| Compound | Case | Functional | Remark | Strontium segregation energy relative to the mid-slab position, negative values favorable [eV per Sr] |
|---|---|---|---|---|
| a free-standing (111) film of 6 cation layers cut from polar orthorhombic (Pca21) Hf0.5Zr0.5O2 | polar axis c, Hf and Zr in alternate planes, with 1 × (OH⁻ added on the positive face and H⁺ added on the negative face), doped with 1 Sr for Hf and 1 O vacancy per 45 Å² cell, dopants in the outermost cation layer at the polarization's positive face | r²SCAN on r²SCAN+rVV10 geometries | the same calculation in r2SCAN+rVV10 missed its lab check; includes a lasting rearrangement of the host; the doped film is only metastable with the dopants in the middle; includes a rearrangement of a face with the dopants in the middle | -2.790 |